Simulation summary

Formula  Symmetry  Functional  Formation energy per atom [eV per atom]
CuSbTe₂  R3̄m  WC  0.04